Computed values

| formula | space group | method | result |
|---|---|---|---|
| triclinic Rb4LiSn8TeI3Cl16 | P1, No. 1 | HSEsol, of the electrons alone, at long wavelengths | refractive index 1.995; birefringence 0.445 |
| tetragonal Pa2BeB10 | I4/mmm, No. 139 | r²SCAN | volume 9 Å³ per atom |
| Fe2Sb2O(CO2)2F14 | P1 | r2SCAN+U+rVV10 | volume 14 Å³ per atom |
| Cu2BeO2 | I4/mmm | r2SCAN+U | energy of formation -1.5 eV per atom |
| tetragonal Ga2SiPo | I-42d, No. 122 | r2SCAN+rVV10 | net moment 0.0 μB per atom |
| cubic BeZnC | F-43m, No. 216 | HSE06 with spin-orbit coupling where it matters, at 300 K | density-of-states mass of the electrons in HSE06 0.76 mₑ |
| Lu4Cu3ZnSn4 | P3m1 | r²SCAN | resistivity at 300 K 29 μΩ cm |
| hexagonal CrP (chromium phosphide) | P-6m2, No. 187 | r2SCAN, from the Fermi surface | mean plasma frequency 4.36 eV |